r2SCAN+rVV10 predicts that the sodium cerium uranium selenide Na3CeU2Se6 (space group C2/m) has a depth of the other spin channel's band edge below the valence band maximum of 2.19 eV and an absolute difference between majority- and minority-spin CBM energies of 0.44 eV.
r2SCAN+rVV10 predicts that Cs3RuCl6 (space group C2/m) has a depth of the other spin channel's band edge below the valence band maximum of 0.36 eV and an absolute difference between majority- and minority-spin CBM energies of 1.24 eV.